DFT results

the Pd4NiAl5 (110) surface (space group P4/mmm, tetragonal) (4.2 Å thick layer) was studied in r2SCAN meta-GGA, where its average distance from each atom to its closest neighbor equals 2.532 Å, its film thickness (nucleus to nucleus) equals 2.132 Å and its smallest interatomic separation equals 2.431 Å.
Within HSE06 hybrid DFT, the KNaZnO2 (001) surface (space group C2/c, monoclinic) (8.9 Å thick layer) is found to have an average distance from each atom to its closest neighbor of 2.121 Å, a film thickness (nucleus to nucleus) of 7.316 Å and a smallest interatomic separation of 1.813 Å.
Within r2SCAN meta-GGA, the Ti2V3Si4 (010) surface (space group P21/c, monoclinic) (9.6 Å thick layer) is found to have an average distance from each atom to its closest neighbor of 2.435 Å, a film thickness (nucleus to nucleus) of 8.543 Å and a smallest interatomic separation of 2.334 Å.
A (101) film of Ca5Ag4Zn (~7 Å thick ({510} of the parent cubic lattice), outermost Ag replaced by Cu) was studied in DFT (PBEsol), where its average distance from each atom to its closest neighbor equals 2.829 Å, its geometric thickness (center to center of the outermost atoms) equals 5.906 Å and its distance from a substituent to the closest unsubstituted atom of the slab equals 2.821 Å.
Within HSE06 hybrid DFT, the In2AlPAs2 (100) surface (space group I-4m2, tetragonal) (4.2 Å thick layer) is found to have an average distance from each atom to its closest neighbor of 2.453 Å, a film thickness (nucleus to nucleus) of 3.401 Å and a smallest interatomic separation of 2.393 Å.
the YPd3Au4 (100) surface (space group I4/mmm, tetragonal) (8.1 Å thick layer) was studied in r2SCAN meta-GGA, where its average distance from each atom to its closest neighbor equals 2.809 Å, its film thickness (nucleus to nucleus) equals 6.380 Å and its smallest interatomic separation equals 2.763 Å.
the Ni3Ge2 (0001) surface (space group R-3m, rhombohedral) (18.3 Å thick layer) was studied in r2SCAN meta-GGA, where its average distance from each atom to its closest neighbor equals 2.384 Å, its film thickness (nucleus to nucleus) equals 16.77 Å and its smallest interatomic separation equals 2.329 Å.
the Fe2Co2Ni (11-20) surface (space group R3m, rhombohedral) (6.2 Å thick layer) was studied in r2SCAN meta-GGA, where its average distance from each atom to its closest neighbor equals 2.350 Å, its film thickness (nucleus to nucleus) equals 5.291 Å and its smallest interatomic separation equals 2.269 Å.